{"compound": "monoclinic In3Ga2AlN6", "space_group": "Cm, no. 8", "method": "PBEsol+D3(BJ)", "me* [m_0]": 0.09}